DFT-r2SCAN gives an O atom (bonded to 2 In and 1 Ga; 3.82 Å from the defect) at an O vacancy (charge +2; the missing O was bonded to 1 Ga and 2 Zn; nearest metals Ga at 2.0 Å, Zn at 2.1 Å, Zn at 2.7 Å, Ga at 3.1 Å and Ga at 3.1 Å) in amorphous InGaZnO4 generated with a cooling rate of 3 K/ps (remark: not checked against measurements; a learned potential made the glass; the structure isn't a minimum in HSE06; includes a lasting rearrangement of the glass; without the cell's charged background, about 0.2 eV higher per unit of positive charge; with the core hole its sign may differ) an initial-state O 1s binding-energy shift (relative to its element's mean in the defect-free film) of -0.28 eV and an initial-state O 1s binding-energy shift (relative to the same atom without the defect) of 0.10 eV.